formula  system  functional  remark  peak electron-impact total ionization cross section (TICS) [Å²]
gaseous SiH2(OH)  name: dihydrido(hydroxo)silicon  binary-encounter-Bethe (BEB) theory on Hartree-Fock orbitals with an ωB97M-V threshold  this method missed its lab check  5.69